DFT results

formula & symmetry & system & method & remark & axial ⁹¹Zr hyperfine coupling b (A∥ = a + 2b) [MHz] \\
\hline
monoclinic zirconium oxide & - & N_{O}-N_{O} complex, charge +2, spin 1, on the O site with 3 Zr at a mean 2.09 Å and the O site with 3 Zr at a mean 2.09 Å, about C1 symmetry, nucleus: Zr with 6 O at 2.08 to 2.26 Å and 1 N at 2.29 Å, 3.04 Å from the atom with the most spin & PBEsol on HSE06 geometries & the ground state is unsure; the isotropic part lacks core polarization & -3.53 \\
hafnium zirconate & Pc, monoclinic & Y_{Hf}-W_{Hf} complex, polar orthorhombic phase, Hf and Zr in alternate (001) planes, charge -1, spin 1, about C1 symmetry, nucleus: Zr with 7 O at 2.05 to 2.24 Å, 3.43 Å from the atom with the most spin & PBEsol on HSE06 geometries & hardly checked against measurements for such a metal; the isotropic part lacks core polarization & -0.36 \\